Calculations on CH3CHOH on Ru(0001) with 3.1 Me-amd nm⁻² preadsorbed (1.59 nm² cell, Me-amd: N,N'-dimethylacetamidinate) with RPBE//rev-vdW-DF2 (remark: the same calculation in rev-vdW-DF2 missed its lab check on clean surfaces; the clean surface's cell may differ in width) yield a weakening of adsorption relative to the clean surface (positive if weaker) of 1.73 eV.